DFT (PBEsol) predicts that Br on the Te site in a sheet of indium(II) telluride (InTe) (sublattice concentration 1/18) (remark: doubtful: it includes the strain energy of another functional's geometry) has a substitution energy E_sub of 0.06 eV.